Computed values

formula & symmetry & case & method & remark & surface energy [J/m²] & experiment \\
\hline
thortveitite-type indium germanate & C2/m & (110)-oriented surface, slab thickness = 5.3 Å & PBE & - & 0.80 & - \\
CrB & Cmcm & (001) surface, 15.9 Å film & PBEsol & - & 4.33 & - \\
Pb6S5Se & P2/m & (110) surface, 3.7 Å film & PBE & - & 0.41 & - \\
GeSiO4 & P2_1/c & (010)-oriented surface, slab thickness = 6.6 Å & rigid-ion Morse (force field) & - & 1.86 & - \\
simple cubic germanium & - & (111)-oriented surface, slab thickness = 6.2 Å & PBE & doubtful: it includes the strain energy of another functional's geometry & 0.83 & Ge (Fd-3m): surface energy 1.06 J/m² ((111) face) \\
trigonal yttrium oxysulfide & - & (11-20)-oriented surface, slab thickness = 7.6 Å & MACE-MPA-0 (machine-learned potential) & - & 1.10 & - \\
NbW3 & Cmmm & (010) surface, 9.0 Å film & LDA & doubtful: it includes the strain energy of another functional's geometry & 3.41 & - \\
TiHfCN & R3m & (11-20)-oriented surface, slab thickness = 6.3 Å & PBE & - & 2.99 & - \\